Simulation summary

S (P3121, trigonal); LDA; computed band-gap energy 1.39 eV [lab value: S (orthorhombic, Fddd): band gap 2.6 eV]
hexagonal FeTe (P63/mmc, hexagonal); LDA; net spin moment 0.98 μB/atom
rock-salt BaTe (Fm-3m); rSCAN; formation energy -2.09 eV atom⁻¹ [lab value: formation enthalpy -269.6 kJ/mol]
Al1 Fe1 Mn1 O4 (Pnma, orthorhombic); PBE+U; mean atomic volume 11.2 Å³ per atom